Task: estimate the r2SCAN+rVV10 result for one Ne atom in GeSe2 in non-crystalline form (at one cell's bottleneck, in a ring of 10 Ge and 10 Se atoms, centred 2.53 Å from the nearest atom of the undisturbed glass, closest contact Ne to Se 2.77 Å) (remark: a learned potential made the glass; the top is approximate, as no saddle converged).
Answer: length of the hop over the barrier 5.1 Å, largest net move of an atom of the glass in the hop over the barrier 0.4 Å, barrier of that single hop from its shallower side (at coarser settings) 0.21 eV and barrier of that single hop from its deeper side (at coarser settings) 0.49 eV